Simulation summary

B3Fe8Sn2 in Pmmn, #59 / r2SCAN / Fe 3d partial density of states at the Fermi level per eV per Fe atom: 0.64 / Sn 5s partial density of states at the Fermi level per eV per Sn atom: 0.037 / Sn 5p partial density of states at the Fermi level per eV per Sn atom: 0.20 / B 2p partial density of states at the Fermi level per eV per B atom: 0.13